Simulation summary

- TiMo5Al2 [R-3m], Zn substituting for Al, 1 in 8: r²SCAN-L density of states within about 0.4 eV of the Fermi level 1.136 states/eV per atom
- ordered Cu3In0.5Ga0.5 [P-6m2], neutral vacancy on the copper sublattice (site 1 of 2), 24-atom cell: BEEF-vdW density of states within about 0.4 eV of the Fermi level 0.321 states/eV per atom
- MnCu3Fe2Ge6 [C2/m]: DFT-PBEsol density of states within about 0.4 eV of the Fermi level 0.618 states/eV per atom, spin polarisation near the Fermi level -3.96 %, largest spin moment on one atom 1.639 μB, energy of mixing from Mn2FeGe3 and Cu2FeGe3 in the Cmmm structure 6.212 meV/atom
- Ca2RhN2 [I4/mmm], neutral H interstitial, 25-atom cell: r²SCAN+SOC density of states within about 0.4 eV of the Fermi level 0.625 states/eV per atom
- Ca4Ga2N [I4_1/amd]: WC density of states within about 0.4 eV of the Fermi level 0.379 states/eV per atom
- Hf3Ru4Ge [Pmmm], substitutional silicon impurity at the germanium site, 1 in 4: DFT-r2SCAN density of states within about 0.4 eV of the Fermi level 0.216 states/eV per atom
- Ru3Ag2Cu2 [P-1]: DFT-HSE06 density of states within about 0.4 eV of the Fermi level 0.659 states/eV per atom
- In5Sn [R32], neutral In vacancy (next to 10 In and 2 Sn), 24-atom cell: DFT-PBEsol (remark: doubtful) density of states within about 0.4 eV of the Fermi level 0.538 states/eV per atom
- MgInAl [P4/nmm], neutral vacancy on the indium sublattice, 54-atom cell: DFT-PBEsol (remark: doubtful) density of states within about 0.4 eV of the Fermi level 0.474 states/eV per atom
- Sc3Cu4Ge4 [C2/m], substitutional zirconium impurity at the scandium site (6-fold site), 1 in 9: DFT-HSE06 density of states within about 0.4 eV of the Fermi level 0.175 states/eV per atom
- L12 NbRu3, substitutional nickel impurity at the niobium site, 1 in 8: vdW-DF3-opt1 density of states within about 0.4 eV of the Fermi level 1.114 states/eV per atom
- Pd9CuBi2 [P4/mmm], neutral helium at an interstitial site, 24-atom cell: N12 density of states within about 0.4 eV of the Fermi level 0.562 states/eV per atom
- NbIr [Pmma], substitutional gallium impurity at the iridium site (site 1 of 2), 1 in 12: r²SCAN+D3(BJ)-ATM+SOC (remark: doubtful: the average over energy may be far from the value at the Fermi level itself, and can even change the other way) density of states within about 0.4 eV of the Fermi level 0.790 states/eV per atom
- Hf4SiN2 [Cmcm], substitutional indium impurity at the silicon site, 1 in 4: r²SCAN+SOC density of states within about 0.4 eV of the Fermi level 0.362 states/eV per atom
- MgCu2SbS4 [I-42m], substitutional lithium impurity at the copper site, 1 in 8: DFT-r2SCAN density of states within about 0.4 eV of the Fermi level 0.308 states/eV per atom
- La2Pd5Zn2 [P4/mmm]: DFT-HSE06 density of states within about 0.4 eV of the Fermi level 0.389 states/eV per atom
- IrSn [P-3m1], Cd substituting for Sn, 1 in 18: HISS density of states within about 0.4 eV of the Fermi level 0.277 states/eV per atom
- Au4Ag4Sn [I4/mmm], neutral vacancy on the silver sublattice, 27-atom cell: MS-B86bl density of states within about 0.4 eV of the Fermi level 0.289 states/eV per atom
- Ti5Ta3C4 [R3m]: DFT-r2SCAN (remark: doubtful: the average over energy may be far from the value at the Fermi level itself, and can even change the other way) density of states within about 0.4 eV of the Fermi level 0.608 states/eV per atom
- Cu2Si [P-62m], neutral vacancy on the silicon sublattice (site 2 of 2), 27-atom cell: DFT-HSE06 density of states within about 0.4 eV of the Fermi level 0.224 states/eV per atom
- Ba4SrGaAl5 [P-6m2], neutral vacancy on the barium sublattice (16-fold site), 44-atom cell: DFT-HSE06 density of states within about 0.4 eV of the Fermi level 0.570 states/eV per atom
- YPt2Ge [Pnma]: r²SCAN-L density of states within about 0.4 eV of the Fermi level 0.356 states/eV per atom
- InAu5Sb2 [P2_1/m]: DFT-HSE06 density of states within about 0.4 eV of the Fermi level 0.294 states/eV per atom
- Hf2CuAs4 [P-4m2], substitutional nickel impurity at the copper site, 1 in 4: DFT-HSE06 density of states within about 0.4 eV of the Fermi level 0.192 states/eV per atom